{"compound": "Br3NiTl", "space_group": "Pnma", "method": "r²SCAN+U+rVV10", "heat of formation [eV atom⁻¹]": -0.8}
{"compound": "CeGeS4Tl2", "space_group": "P2/m", "method": "r²SCAN+rVV10", "germanium electric field gradient (V_zz) [×10²¹ V/m²]": 1.23, "η_Q(Ge)": 0.04, "magnitude of e²qQ/h at the Ge site [MHz]": 5.83, "highest pure quadrupole resonance frequency of germanium [MHz]": 0.971}
{"compound": "S4Ti2V", "space_group": "C2/m", "method": "r²SCAN", "average Ti Bader charge [e]": 1.68, "average V Bader charge [e]": 1.37, "average S Bader charge [e]": -1.18}
{"compound": "Cr4Si5Ta2", "space_group": "Ibam", "method": "r²SCAN", "atomic volume [A^3/atom]": 13}